Computed values

## amorphous InGaZnO4 cooled from the melt at 3 K/ps, In atom (bonded to 6 O; 3.36 Å from the defect) at interstitial H (charge -1; as H on metal; nearest metals Zn at 1.6 Å, In at 1.8 Å, In at 3.4 Å, In at 3.4 Å and Zn at 3.4 Å)
LAK on r2SCAN geometries results
remark: such values missed their lab check, which had only other elements; a learned potential made the glass; usually not the lowest form at this charge; includes a lasting rearrangement of the glass; the sign means little, as η is near 1
¹¹⁵In quadrupole coupling C_Q (eQV_zz/h): -207 MHz